[r²SCANh] mercury zinc nickel oxide (Hg8Zn7NiO16) in R-3m: theoretical band gap E_g = 1.87 eV